{"compound": "SrCoCuGa2", "space_group": "P4/mmm", "method": "DFT-r2SCAN", "formation energy per atom [eV per atom]": -0.17}
{"compound": "VCrFe", "space_group": "P4/nmm", "method": "TM", "remark": "doubtful", "formation energy per atom [eV per atom]": -0.09}
{"compound": "double perovskite Pb2FeMoO6", "method": "DFT-r2SCAN", "formation energy per atom [eV per atom]": -1.70}
{"compound": "ReIr3", "space_group": "P6_3/mmc", "method": "DFT (LDA)", "remark": "doubtful: it includes the strain energy of another functional's geometry", "formation energy per atom [eV per atom]": -0.14}
{"compound": "Sr2Zr2N5", "space_group": "P4/mmm", "method": "SG4", "formation energy per atom [eV per atom]": -0.79}
{"compound": "NaAc2FeS6", "space_group": "Fm-3m", "method": "BEEF-vdW", "formation energy per atom [eV per atom]": -1.22}
{"compound": "BaYBS4", "space_group": "C2/m", "method": "DFT-PBEsol", "formation energy per atom [eV per atom]": -1.57}
{"compound": "Rb2ZnCdAs2", "space_group": "P-4m2", "method": "DFT-PBEsol", "formation energy per atom [eV per atom]": -0.38}
{"compound": "Sc7BiO4S8", "space_group": "I4mm", "method": "DFT-PBEsol", "formation energy per atom [eV per atom]": -2.18}
{"compound": "NbSBr2", "space_group": "C2", "method": "rev-vdW-DF2", "formation energy per atom [eV per atom]": -1.07}
{"compound": "Mo3GaC2", "space_group": "P6_3/mmc", "method": "TPSS", "remark": "doubtful: it includes the strain energy of another functional's geometry", "formation energy per atom [eV per atom]": -0.09}
{"compound": "Sr2LuBiO6", "space_group": "C2/m", "method": "DFT (LDA)", "remark": "doubtful: it includes the strain energy of another functional's geometry", "formation energy per atom [eV per atom]": -2.77}
{"compound": "VPtGe", "space_group": "P2_1/m", "method": "r2SCAN+SOC", "formation energy per atom [eV per atom]": -0.42}
{"compound": "Cs4Na2SbP", "space_group": "P-6m2", "method": "DFT-HSE06", "formation energy per atom [eV per atom]": -0.33}
{"compound": "Ga2Al2N3P", "space_group": "Cm", "method": "PET-OMAD-S (machine-learned potential)", "formation energy per atom [eV per atom]": -0.68}
{"compound": "TiV4Mo", "space_group": "Cmmm", "method": "PET-OMat-S (machine-learned potential)", "formation energy per atom [eV per atom]": -0.02}
{"compound": "Al2TeO6", "space_group": "P-31m", "method": "DFT-r2SCAN", "formation energy per atom [eV per atom]": -2.36}
{"compound": "PbAu2SiS4", "space_group": "I222", "method": "DFT-PBEsol", "remark": "doubtful: it relaxed to a cell whose proportions differ from the given one's by over 8%", "formation energy per atom [eV per atom]": -0.37}
{"compound": "BaSrSn4", "space_group": "P2/m", "method": "SevenNet-0 (machine-learned potential)", "formation energy per atom [eV per atom]": -0.58}
{"compound": "YNiAlGa", "space_group": "Cmc21", "method": "DFT-r2SCAN", "formation energy per atom [eV per atom]": -0.70}
{"compound": "Ce2STeH2", "space_group": "P-3m1", "method": "MS1", "formation energy per atom [eV per atom]": -1.37}
{"compound": "BAl2N2As", "space_group": "P3m1", "method": "PET-OMAD-S (machine-learned potential)", "formation energy per atom [eV per atom]": -0.88}
{"compound": "Ba2SrRuSe6", "space_group": "I4/m", "method": "DFT-PBEsol", "formation energy per atom [eV per atom]": -1.11}
{"compound": "VTaSiC3", "space_group": "P3m1", "method": "BLYP", "remark": "doubtful: it includes the strain energy of another functional's geometry", "formation energy per atom [eV per atom]": -0.09}
{"compound": "In4NP2Sb", "space_group": "Pmm2", "method": "DFT-HSE06", "remark": "doubtful: it includes the strain energy of another functional's geometry", "formation energy per atom [eV per atom]": -0.02}
{"compound": "Mg2Y3Al", "space_group": "P-3m1", "method": "DFT-HSE06", "remark": "doubtful: it includes the strain energy of another functional's geometry", "formation energy per atom [eV per atom]": -0.29}
{"compound": "Mo3Co3Cu", "space_group": "R3m", "method": "DFT-r2SCAN", "remark": "doubtful", "formation energy per atom [eV per atom]": 0.33}
{"compound": "InSbH6", "space_group": "Fm-3m", "method": "DFT-HSE06", "remark": "doubtful: it includes the strain energy of another functional's geometry", "formation energy per atom [eV per atom]": 0.42}
{"compound": "cadmium germanium phosphide", "space_group": "P-4m2", "method": "DFT-r2SCAN", "formation energy per atom [eV per atom]": -0.08, "measured": "CdGeP2 (I-42d): formation enthalpy = -97.2 kJ/mol"}
{"compound": "K5CuBi2", "space_group": "R-3m", "method": "DFT-HSE06", "formation energy per atom [eV per atom]": -0.38}
{"compound": "CrHf2Pd", "space_group": "Fm-3m", "method": "vdW-DF-C09", "remark": "doubtful: it includes the strain energy of another functional's geometry", "formation energy per atom [eV per atom]": -0.22}
{"compound": "HgZnSSe", "space_group": "P6_3mc", "method": "DFT-PBEsol", "formation energy per atom [eV per atom]": -0.43}